Calculations on an α-In2Se3-type monolayer of Ga2Se3 (at -4% biaxial strain, uniform polarization reversal at fixed lattice) with HSE06 on r2SCAN+rVV10 geometries (remark: not checked against measurements; not at this method's own saddle) yield a switching barrier of 85.39 meV per 5-atom cell.